Calculated properties

We ran DFT (r2SCAN) on Co3Ti2S2 [R-3m] (on the lattice of Co3Sn2S2) and found that its net magnetic moment is 0.1 μB/atom.
We ran PET-OMat-S (machine-learned potential) on Ca2NCl [R-3m] (+1.5% shear strain between [1-100] and [11-20]) and found that its energy relative to the unstrained cell is 0.618 meV/atom and its shear stress is 0.676 GPa.
When NiAs-type niobium monosulfide (+3% axial strain in the [1-100] direction) is calculated with LAK, the density of states within about 0.2 eV of the Fermi level is 0.638 states/eV per atom and the mean Fermi velocity is 5.561 10⁵ m/s.
We ran MGGAC on Ga4In4As6BiSb [Pm, #6] and found that its density of states within about 0.4 eV of the Fermi level is 0.044 states/eV per atom.
When HfCu2P2 [P-3m1, #164] (biaxially strained by -1% in the (0001) plane) is calculated with TM, the calculated band gap is 0.0 eV.
When PtRh2Mg6 [P-3m1, #164] (biaxially strained by -1% in the (0001) plane) is calculated with DFT (r2SCAN), the density of states within about 0.2 eV of the Fermi level is 0.257 states/eV per atom, the energy relative to the unstrained cell is 2.144 meV/atom and the mean in-plane stress, positive in tension is -2.083 GPa.
When Al4NP2As [Pm, #6] is calculated with DFT (r2SCAN), the bulk modulus is 100 GPa.
When PtSnO4 [I41md, #109] is calculated with SCAN, the mean electron effective mass is 0.46 m_e.